When C13H10N4O5 [C2] is calculated with DFT (LDA) (remark: doubtful: it includes the strain energy of another functional's geometry), the E_form is -0.27 eV atom⁻¹.
When Co8NiAg [P3m1] is calculated with DFT (LDA) (remark: doubtful: it includes the strain energy of another functional's geometry), the E_form is 0.14 eV atom⁻¹.
We ran BEEF-vdW on LaLi2O6Ru [Fm-3m] and found that its E_form is -1.54 eV atom⁻¹.
We ran DFT-PBEsol on Hf2PdSi2 [C2/m] and found that its E_form is -0.93 eV atom⁻¹.
We ran WC on MgSe2Zn [I-42d] and found that its E_form is -0.93 eV atom⁻¹.
We ran PET-OMat-S (machine-learned potential) on TaAu [P4/mmm] and found that its E_form is -0.05 eV atom⁻¹.
We ran DFT (r2SCAN) on Sc6TaO12 [R-3] and found that its E_form is -3.61 eV atom⁻¹.
We ran DFT (r2SCAN) on Al3Cu4 [C2/m] and found that its E_form is -0.17 eV atom⁻¹.
When Mo2Se6V [P-31m] is calculated with r²SCAN+rVV10, the E_form is -0.61 eV atom⁻¹.
When MgMn3Se2Te2 [P3m1] is calculated with PET-OMat-S (machine-learned potential), the E_form is -0.42 eV atom⁻¹.
When Bi2Cs2La2S [I4/mmm] is calculated with SOGGA (remark: doubtful: it includes the strain energy of another functional's geometry), the E_form is -1.02 eV atom⁻¹.
When CrPd12Sn3 [P4/mmm] is calculated with DFT-PBEsol, the E_form is -0.41 eV atom⁻¹.
We ran AM05 on Hg4Se7TeZn4 [P3m1] (remark: doubtful: it includes the strain energy of another functional's geometry) and found that its E_form is -0.39 eV atom⁻¹.
We ran DFT (r2SCAN) on rock-salt GeSe [Fm-3m] and found that its E_form is -0.14 eV atom⁻¹. In experiments on GeSe (Pnma), the formation enthalpy is -50.3 kJ/mol (298.15 K, fluorine combustion calorimetry).
We ran DFT (r2SCAN) on Mn2Ni3Pt2 [Cmmm] and found that its E_form is -0.15 eV atom⁻¹.
When F6InRu [R-3m] is calculated with hybrid DFT (HSE06) (remark: not the ground state), the E_form is -1.91 eV atom⁻¹.
When Cu2PbS4Zn [Ama2] is calculated with MACE-MPA-0 (machine-learned potential), the E_form is -0.36 eV atom⁻¹.
When AuPd4In [Cmmm] is calculated with DFT-PBEsol, the E_form is -0.31 eV atom⁻¹.
We ran RPA@r²SCAN on Ge2PtRuSi2 [R-3m] and found that its E_form is -0.17 eV atom⁻¹.
We ran DFT-PBEsol on AgAl8Ir2Ni2Pt3 [Amm2] and found that its E_form is -0.74 eV atom⁻¹.
When Cr3Os [Pm-3n] is calculated with DFT (r2SCAN), the E_form is 0.23 eV atom⁻¹.
When CsPbIBr2 [Cmc21] is calculated with AM05, the E_form is -1.43 eV atom⁻¹.
When Fe2InSi [P4/mmm] is calculated with RPA@PBEsol (remark: doubtful: it includes the strain energy of another functional's geometry), the E_form is 0.01 eV atom⁻¹.
We ran hybrid DFT (HSE06) on GdCuOSe [P4/nmm] and found that its E_form is -2.14 eV atom⁻¹.